Calculated properties

Formula & System & Theory & Remark & Result \\
\hline
silylation channel of the gas-phase MoO$_2$I$_2$ + SiH$_4$ reaction leading to MoO$_2$(SiH$_3$)I + HI & - & ωB97X-D3(BJ) & - & ΔS‡(298 K, 1 bar) relative to separated reactants on the singlet surface -129.0 J/(mol K); ΔZPE‡ (singlet, relative to separated reactants) -3.6 kJ/mol \\
gas-phase reaction HfCl4 + HOSiH2OSiH2OH → Hf(OSiH2OSiH2OH)Cl3 + HCl & second reactant: a molecular model of a pair of neighbouring silanols; surface modeled: silica & ωB97X-D3(BJ) & another of the model's groups binds in the highest saddle, which may lie too low & ΔS‡(298 K, 1 bar) relative to separated reactants on the singlet surface -203.3 J/(mol K); ΔZPE‡ (singlet, relative to separated reactants) -5.2 kJ/mol \\
gas-phase ligand exchange between IrCl3 and Zn(C2H5)2 to form Ir(C2H5)Cl2 and Zn(C2H5)Cl & - & ωB97X-D3(BJ) & - & S(TS) − S(separated reactants) at 298 K and 1 bar on the triplet path -188.8 J/(mol K); ZPE(TS) − ZPE(separated reactants) for the triplet channel 3.3 kJ/mol \\
gas-phase reaction MoH2Cp2 + Si(NH2)3 → MoHCp2 + SiH(NH2)3 & second reactant: a molecular model of a K centre, which is a threefold Si with an unpaired electron; surface modeled: silicon nitride & ωB97X-D3(BJ) & - & activation entropy at 298 K and 1 bar relative to the separated reactants on the doublet surface -176.3 J/(mol K); change in zero-point energy on going from the free reactants to the doublet transition state 4.0 kJ/mol \\
gas-phase reaction Si(CH3)2(N(CH3)2)2 + cyclo[OSiH2OSiH2OSiH2] → Si(CH3)2(N(CH3)2)(OSiH2OSiH2OSiH2N(CH3)2) & second reactant: a molecular model of a siloxane ring of three Si; surface modeled: silica & ωB97X-D3(BJ) & - & ΔS‡(298 K, 1 bar) relative to separated reactants on the singlet surface -245.6 J/(mol K); ΔZPE‡ (singlet, relative to separated reactants) 17.1 kJ/mol \\
gas-phase conversion of WO$_2$Cl$_2$ to WO$_2$(CH$_3$O)Cl via protonolysis by CH$_3$OH with release of HCl & - & ωB97X-D3(BJ) & - & ΔS‡(298 K, 1 bar) relative to separated reactants on the singlet surface -160.0 J/(mol K); ΔZPE‡ (singlet, relative to separated reactants) -8.9 kJ/mol \\
the gas-phase reaction Ru(dmpd)2 + Si(NH2)4 → Ru(NHSi(NH2)3)(dmpd) + Hdmpd & second reactant: a molecular model of an amino group; surface modeled: silicon nitride; Hdmpd: 2,4-dimethyl-1,3-pentadiene, dmpd: 2,4-dimethylpentadienyl & ωB97X-D3(BJ) & - & ΔS‡(298 K, 1 bar) relative to separated reactants on the singlet surface -181.9 J/(mol K); ΔZPE‡ (singlet, relative to separated reactants) -7.1 kJ/mol \\
the gas-phase protolysis ZnCl2 + HCOOH → Zn(HCOO)Cl + HCl & - & ωB97X-D3(BJ) & - & ΔS‡(298 K, 1 bar) relative to separated reactants on the singlet surface -141.1 J/(mol K); ΔZPE‡ (singlet, relative to separated reactants) -7.2 kJ/mol \\
the gas-phase ligand exchange Ni(CH2CHCH2)2 + SiH2Cl2 → Ni(CH2CHCH2)Cl + SiH2ClCH2CHCH2 & - & ωB97X-D3(BJ) & - & ΔS‡(298 K, 1 bar) relative to separated reactants on the singlet surface -180.1 J/(mol K); ΔZPE‡ (singlet, relative to separated reactants) 8.5 kJ/mol \\
gas-phase protolysis Pt(CH3)3Cp + HCOOH → Pt(HCOO)(CH3)2Cp + CH4 & - & ωB97X-D3(BJ) & - & ΔS‡(298 K, 1 bar) relative to separated reactants on the singlet surface -190.4 J/(mol K); ΔZPE‡ (singlet, relative to separated reactants) -8.6 kJ/mol \\
gas-phase conversion of WOF$_4$ to WO(CH$_3$O)F$_3$ via protonolysis by CH$_3$OH with release of HF & - & ωB97X-D3(BJ) & - & ΔS‡(298 K, 1 bar) relative to separated reactants on the singlet surface -160.2 J/(mol K); ΔZPE‡ (singlet, relative to separated reactants) -3.6 kJ/mol \\
gas-phase conversion of MoO$_2$Cl$_2$ to MoO$_2$(CH$_3$O)Cl via protonolysis by CH$_3$OH with release of HCl & - & ωB97X-D3(BJ) & - & ΔS‡(298 K, 1 bar) relative to separated reactants on the singlet surface -159.4 J/(mol K); ΔZPE‡ (singlet, relative to separated reactants) -9.2 kJ/mol \\